Simulation summary

formula; symmetry; system; method; result
monoclinic Sr2In3Ge; Cm, No. 8; -; r2SCAN; "unscreened plasma energy of the conduction electrons 3.05 eV; smallest principal value of unscreened ħω_p 2.29 eV; energy of the lowest plasmon mode 11.48 eV; absorptance averaged over the solar spectrum in the opaque limit 44 %; luminous transmittance of a 10 nm thick film 17 %; bandwidth of hyperbolic dispersion 0.00 eV"
rhombohedral Pt4Cu3; R3, No. 146; -; r2SCAN; "Cu-site V_zz 0.77 ×10²¹ V/m²; asymmetry parameter of the electric field gradient at Cu 0.34; size of the Cu NMR quadrupolar coupling C_Q 4.11 MHz; highest ν_NQR(Cu) 2.09 MHz"
tetragonal Pd9Cu2Sn; P4/mmm, No. 123; recoil-free γ-ray resonance absorption by tin-119; r2SCAN; "isomer shift (IS) at the Sn site relative to CaSnO3 or SnO2 1.53 mm/s; quadrupole splitting ΔE_Q of Sn 0.17 mm/s; Sn-site V_zz -2.00 ×10²¹ V/m²; asymmetry parameter of the electric field gradient at Sn 0.00"
orthorhombic La2YMnS5; Cmc2_1, No. 36; -; r2SCAN; "Y-site V_zz -2.07 ×10²¹ V/m²; asymmetry parameter of the electric field gradient at Y 0.56; Mn-site V_zz 6.48 ×10²¹ V/m²; asymmetry parameter of the electric field gradient at Mn 0.29; size of the Mn NMR quadrupolar coupling C_Q 51.7 MHz; highest ν_NQR(Mn) 15.3 MHz"
monoclinic RbLiScBr5; C2/c, No. 15; -; r2SCAN+rVV10; "electron effective mass for density of states calculations 4.2 m_0; electron effective density of states (Nc) at 300 K 2.2e+20 per cm³; energy distance from the lowest conduction band to the next 0.06 eV; m_h 4.2 m_0; hole DOS effective mass 5.9 m_0; valence band effective density of states N_v at 300 K 3.6e+20 per cm³"
monoclinic MnH2Se2O8; P2_1/c, No. 14; -; r2SCAN+U; "first-order pressure coefficient of the electronic gap -95.5 meV/GPa; calculated band gap volume deformation potential 2.41 eV; calculated direct band gap deformation potential ∂E_g,dir/∂ln V 2.42 eV; fractional change in magnetic moment per fractional change in volume 0.01; bulk modulus 25.2 GPa"
Al5Sb3Te3; Pmm2; -; r2SCAN+rVV10; "C11 87.3 GPa; C12 13.2 GPa; C13 28.0 GPa; C22 86.4 GPa; C23 28.6 GPa; C33 60.8 GPa"
tetragonal PrRu2P2; I4/mmm, No. 139; -; r2SCAN; "volume-specific absorption cross-section σ_abs/V of a small sphere in H₂O (400–700 nm) 16 μm²/μm³; volume-specific absorption cross-section σ_abs/V of a small sphere in H₂O (700–1350 nm) 7.7 μm²/μm³"
Sr2Ir4InGa3; P-4m2; -; r2SCAN; "color coordinate L* 82; CIE a* -2; color parameter b* 4; metric chroma C*_ab 5"
triclinic C28H26Si2; P-1, No. 2; -; r2SCAN+rVV10; "valence-band hole effective mass at an angle of 16° to a 3.7 m_0; effective mass of holes at 20° to the ac-plane normal 9.8 m_0"
hexagonal Y3Mg3PdGe2; P-62m, No. 189; -; r2SCAN; "real part of the dielectric constant at a wavelength of 633 nm 6.1; imaginary part of the dielectric function at 633 nm 19"
CdFe2F6; P42/mnm; -; r2SCAN+U; "nearest-neighbour bond length d(Fe–F) 2.02 angstrom; nearest-neighbour bond length d(Cd–F) 2.16 angstrom"
hexagonal Y5Tl3; P6_3/mcm, No. 193; -; r2SCAN; average volume per atom 29.3 A^3/atom
Rb2ScInO4; P-3m1; -; r2SCAN; average volume per atom 15.1 A^3/atom
tetragonal FePd2Pt2; I4/mmm, No. 139; -; r2SCAN; "plasma frequency ω_p 6.07 eV; rms band velocity at the Fermi level 5.16 ×10⁵ m/s; λ × ρ_0 7.67 ×10⁻¹⁶ Ω m²; ω_p,min 2.00 eV; max. plasma freq. 7.30 eV; ρ × λ (best axis) 5.33 ×10⁻¹⁶ Ω m²"
triclinic SrMo2(PO4)3; P-1, No. 2; -; r2SCAN+U; magnetization M 0.00 Bohr magnetons per atom